The 197Au Mössbauer spectrum of Y3AuAl3 (C2/m) was studied in r²SCAN, where its quadrupole splitting ΔE_Q of Au equals 1.99 mm/s, its gold electric field gradient (V_zz) equals 18.8 ×10²¹ V/m² and its Au quadrupolar asymmetry parameter η_Q equals 0.09.
The 193Ir Mössbauer spectrum of Rb3NaIrO4 (C2/c) was studied in r²SCAN, where its quadrupole splitting ΔE_Q of Ir equals 8.39 mm/s, its iridium electric field gradient (V_zz) equals 54.4 ×10²¹ V/m² and its Ir quadrupolar asymmetry parameter η_Q equals 0.03.
Within r²SCAN, iridium-193 Mössbauer spectra of trigonal BaGaIrO₆ (P312) is found to have a quadrupole splitting ΔE_Q of Ir of -3.90 mm/s, an iridium electric field gradient (V_zz) of -25.2 ×10²¹ V/m² and an Ir quadrupolar asymmetry parameter η_Q of 0.18.
Within r²SCAN, gold-197 Mössbauer spectra of orthorhombic Pd₂AuAs (Cmcm) is found to have a quadrupole splitting ΔE_Q of Au of 0.95 mm/s, a gold electric field gradient (V_zz) of 8.70 ×10²¹ V/m² and an Au quadrupolar asymmetry parameter η_Q of 0.43.
Within r²SCAN, iridium-193 Mössbauer spectra of tetragonal Ni₃IrGa₄ (I4/mmm) is found to have a quadrupole splitting ΔE_Q of Ir of 0.62 mm/s, an iridium electric field gradient (V_zz) of 4.04 ×10²¹ V/m² and an Ir quadrupolar asymmetry parameter η_Q of 0.00.
Within r²SCAN, gold-197 Mössbauer spectra of tetragonal La₆AuIn (I4/mmm) is found to have a quadrupole splitting ΔE_Q of Au of -0.56 mm/s, a gold electric field gradient (V_zz) of -5.29 ×10²¹ V/m² and an Au quadrupolar asymmetry parameter η_Q of 0.00.
Within r²SCAN, the 193Ir Mössbauer spectrum of LaIr2In7 (I4/mmm) is found to have a quadrupole splitting ΔE_Q of Ir of -0.65 mm/s, an iridium electric field gradient (V_zz) of -4.18 ×10²¹ V/m² and an Ir quadrupolar asymmetry parameter η_Q of 0.00.
The 197Au Mössbauer spectrum of La2Ni3AuGa4 (P-4m2) was studied in r²SCAN, where its quadrupole splitting ΔE_Q of Au equals 0.53 mm/s, its gold electric field gradient (V_zz) equals 5.03 ×10²¹ V/m² and its Au quadrupolar asymmetry parameter η_Q equals 0.00.
Within r²SCAN, gold-197 Mössbauer spectra of tetragonal BaAuGa₂Ge (I-4m2) is found to have a quadrupole splitting ΔE_Q of Au of -1.42 mm/s, a gold electric field gradient (V_zz) of -13.4 ×10²¹ V/m² and an Au quadrupolar asymmetry parameter η_Q of 0.00.
Iridium-193 Mössbauer spectra of orthorhombic Co₅Ni₆Ir (Immm) was studied in r²SCAN, where its quadrupole splitting ΔE_Q of Ir equals -0.79 mm/s, its iridium electric field gradient (V_zz) equals -5.05 ×10²¹ V/m² and its Ir quadrupolar asymmetry parameter η_Q equals 0.29.
Within r²SCAN, gold-197 Mössbauer spectra of monoclinic Y₂Au₂Zn₃ (C2/m) is found to have a quadrupole splitting ΔE_Q of Au of 1.61 mm/s, a gold electric field gradient (V_zz) of 14.5 ×10²¹ V/m² and an Au quadrupolar asymmetry parameter η_Q of 0.55.
Iridium-193 Mössbauer spectra of tetragonal Ir₂ZrAl (I4/mmm) was studied in r²SCAN, where its quadrupole splitting ΔE_Q of Ir equals 1.54 mm/s, its iridium electric field gradient (V_zz) equals 10.0 ×10²¹ V/m² and its Ir quadrupolar asymmetry parameter η_Q equals 0.00.